DFT results

Calculations on the reaction Mo(NMe2)3* + H2 → MoH(NMe2)2* + HNMe2 on amorphous SiO2 surface with 4.1 OH groups per nm² after tetrakis(dimethylamido)molybdenum reacts with O-H* to form O-Mo(NMe2)3* and release dimethylamine (1.45 nm² supercell, gas pressure 10 Pa) with transition-state theory on rev-vdW-DF2//r2SCAN+rVV10 (remark: not checked against measurements; a structure isn't fully relaxed; one patch of a glass that a learned potential made; the adsorbed molecule has a nearly broken bond; the slab has a lower form) yield an Arrhenius activation energy referenced to the adsorbed state at 250 °C of 1.02 eV and a log k (base 10, k in s⁻¹) for the surface reaction from the adsorbed state at 250 °C of 3.9.